3C-SiC in F-43m, B on C's site next to B on C's site, 3C polytype, charge +1, spin 1/2, about Cs symmetry, nucleus: Si with 3 C at 1.86 to 1.90 Å and 1 B at 2.14 Å, 2.14 Å from the atom with the most spin, mean of 2 alike
functional: hybrid DFT (HSE06)
remark: probably depends on the cell's size; the isotropic part lacks core polarization
smallest-magnitude principal value of the ²⁹Si hyperfine tensor: 2.51 MHz
²⁹Si A-tensor principal component of second-largest magnitude: 3.14 MHz
largest-magnitude principal component of A(²⁹Si): -14.3 MHz